DFT results

According to BLYP, Cd replacing Sc (site 1 of 2) in Sc2In3GaN6 (P4mm) (substituted fraction x = 1/8) (remark: doubtful: it includes the strain energy of another functional's geometry) has a substitution energy of 5.83 eV.